Simulation summary

ZrCo6SiGe5 (P6mm) by DFT-PBEsol -> electronic DOS in a window of about ±0.4 eV centered on the Fermi energy 0.699 states/eV per atom